First-principles data

Compound  Space group  Method  Compression modulus [GPa]
InGaScAlSe6  R3  SevenNet-0 (machine-learned potential)  60
Li2MgSb  P4/mmm, No. 123  PET-OMAD-S (machine-learned potential)  34